CsNaS (P-6m2)
functional: PBEsol
hole effective mass mh* harmonically averaged over directions: 0.732 m0
GH: 10.09 GPa
Hill-averaged Young's modulus: 26.03 GPa
C11: 43.52 GPa
C12: 23.16 GPa

LaGaOTe2 (Pca21)
functional: PBEsol
hole effective mass mh* harmonically averaged over directions: 0.404 m0